Simulation summary

With GGA-PBEsol, we obtain for Lu2WMo in P4mm a calculated VBM–CBM gap of 0.00 eV. Calculations on In2GaAsSb2 in P-4m2 (at 6 GPa) with HISS yield a calculated VBM–CBM gap of 1.01 eV.